Calculated properties

diamond cubic silicon in Fd-3m, substitutional nitrogen atom paired with a substitutional carbon atom, charge 0, spin 1/2, about C3v symmetry, nucleus: Si with 4 Si at 2.35 to 2.36 Å, 5.54 Å from the atom with the most spin, mean of 3 alike by DD-PBE0 on HSE06 geometries (remark: sensitive to the k-mesh) -> net unpaired spin inside the atomic Voronoi polyhedron 0.012 electrons
m-hafnium oxide, fluorine-for-oxygen substitution, charge 0, spin 1/2, on the O site with 3 Hf at a mean 2.08 Å, about C1 symmetry, nucleus: Hf with 7 O at 2.04 to 2.25 Å, 3.53 Å from the atom with the most spin by r2SCAN on HSE06 geometries -> net unpaired spin inside the atomic Voronoi polyhedron 0.013 electrons
beta-silicon nitride, nitrogen-site vacancy, charge -2, spin 1/2, on the N site with 3 Si at a mean 1.74 Å, about Cs symmetry, nucleus: Si with 3 N at 1.83 to 1.91 Å and 2 Si at 2.47 Å, with the most spin by HSE06 -> net unpaired spin inside the atomic Voronoi polyhedron 0.234 electrons, spin-up minus spin-down s occupation in the atom's PAW sphere 0.057 electrons, integrated p spin density inside the atomic PAW sphere 0.048 electrons, d contribution to the site's PAW-sphere spin magnetisation 0.015 electrons
4H-SiC in P63mc, B on Si's site next to interstitial H, 4H polytype, charge -1, spin 1/2, on the hexagonal site of Si, about C3v symmetry, nucleus: Si with 4 C at 1.87 to 1.91 Å, 2.55 Å from the atom with the most spin, mean of 3 alike by DD-PBE0 on HSE06 geometries -> net unpaired spin inside the atomic Voronoi polyhedron 0.049 electrons